Computed values

rSCAN run on lonsdaleite-type tin, (0001) face, 11.3 Å slab, dangling bonds saturated with H finished: ionization potential (IP) = 4.6 eV